formula & space group & system & functional & remark & result \\
\hline
Ir1 N2 & Pnnm, No. 58 & - & HSE06 hybrid DFT & - & theoretical energy band gap 0.00 eV \\
ordered WOI$_{1.5}$Br$_{2.5}$ & P1, No. 1 & - & rVV10 & - & ΔE$_f$ -1.12 eV/atom \\
H2 Hf1 S1 & R3m, No. 160 & - & DFT-LDA & - & mean atomic volume 10.4 Å3/atom \\
ordered HfTeSe$_{0.5}$S$_{3.5}$ & P1, No. 1 & - & SCAN & doubtful: it includes the strain energy of another functional's geometry & ΔE$_f$ -0.87 eV/atom \\
Ag3 C6 Li2 Na1 & R32, No. 155 & - & DFT (PBEsol) & - & ΔE$_f$ 0.47 eV/atom \\
CaCuAl & P-62m & - & SCAN & doubtful: it includes the strain energy of another functional's geometry & ΔE$_f$ -0.27 eV/atom \\
Br1 N1 Ti1 & R-3m, No. 166 & -1% axial strain in the [11-20] direction & HSE06+D3(BJ) & - & wavenumber of the lowest-lying optical phonon at the Brillouin zone centre (negative if imaginary) 88.42 cm-1 \\
Ca4 Se5 Sr2 Te1 & C2, No. 5 & - & SevenNet-l3i5+D3(BJ) (machine-learned potential) & - & mean atomic volume 27.9 Å3/atom \\
Mo2 Ni1 Ru1 & Pmm2, No. 25 & - & MACE-MPA-0 (machine-learned potential) & - & Debye temperature from elastic constants 360.1 K \\
Bi1 Br1 Se1 & P2$_1$/m, No. 11 & applied [010]–[100] shear of +3.38% & PBEsol+D3(BJ) & - & energy difference ΔE with respect to the unstrained lattice 1.108 meV/atom; shear stress 0.359 GPa \\
Au2 Ca1 Ga3 & P6/mmm, No. 191 & - & PET-MAD-S 1.6 (machine-learned potential) & - & G$_{Hill}$ 18.58 GPa; E$_{Hill}$ 51.30 GPa; elastic stiffness constant C$_{11}$ 92.54 GPa; elastic stiffness constant C$_{12}$ 50.66 GPa; elastic stiffness constant C$_{13}$ 58.21 GPa; elastic stiffness constant C$_{33}$ 142.8 GPa \\
F6 Ga1 V1 & R-3, No. 148 & (0001) plane strained biaxially by +2.25%, remaining dimensions unchanged & DFT-LDA & doubtful: it relaxed to a cell whose proportions differ from the given one's by over 8%; without LO-TO splitting & maximum zone-center phonon frequency (no LO-TO splitting) 613 cm-1 \\
Ni1 Sc2 Zn1 & Amm2, No. 38 & - & HSE06 hybrid DFT & - & theoretical energy band gap 0.00 eV \\
TaNbV2O10 & Amm2 & - & DFT (PBEsol) & - & theoretical E$_g$ (direct) 1.572 eV \\
Mg4SnTe5 & Immm & - & HSE06 hybrid DFT & - & ΔE$_f$ -0.82 eV/atom \\
Li1 S8 & C2/m, No. 12 & - & HSE06+D3(BJ) & - & D(E) averaged from about 0.2 eV below to about 0.2 eV above E$_F$ 0.213 states/eV per atom \\
2H-WS$_2$ & P6$_3$/mmc, No. 194 & applied [0001]–[11-20] shear of +1.2% & GFN1-xTB (tight binding) & doubtful: it relaxed to a cell whose proportions differ from the given one's by over 8% & energy difference ΔE with respect to the unstrained lattice 0.099 meV/atom; shear stress 0.150 GPa \\
Ge13 Sn1 & I-4m2, No. 119 & - & HSE06 hybrid DFT & - & theoretical energy band gap 0.43 eV \\
Cs1 Se2 Y1 & R3m, No. 160 & - & DFT (PBEsol) & - & elastic stiffness constant C$_{33}$ 78.41 GPa; elastic stiffness constant C$_{44}$ 19.76 GPa; ν$_{VRH}$ 0.259; polycrystalline P-wave velocity 3.605 km s⁻¹; transverse sound velocity v$_t$ of the polycrystalline aggregate 2.057 km s⁻¹; Debye temperature from elastic constants 216.2 K \\
Mg1 Pb4 Se2 Te3 & R3m, No. 160 & - & r2SCAN meta-GGA & - & ρ$_{calc}$ 5.711 g/cm³; mean distance to the closest neighbouring atom 2.921 angstrom; cell length a 4.499 angstrom; unit-cell edge length c 69.37 angstrom; mean distance between the lead site and the 4 closest atoms 3.082 angstrom \\
Ba2 H4 Pt1 & I4/mmm, No. 139 & - & DFT (PBEsol) & - & electron band mass 0.50 mₑ \\
Mo2 Pt1 W1 & Ama2, No. 40 & constrained to the TiMo$_2$Pt lattice & DFT (PBEsol) & - & D(E) averaged from about 0.2 eV below to about 0.2 eV above E$_F$ 0.915 states/eV per atom \\
F6 In1 Sb1 & C2/m, No. 12 & applied [100]–[010] shear of +1.5% & DFT (PBEsol) & without LO-TO splitting & maximum zone-center phonon frequency (no LO-TO splitting) 537 cm-1 \\
HfZr2Pd & P4/mmm & - & DFT (PBEsol) & doubtful & average v$_F$ 3.332 10⁵ m/s \\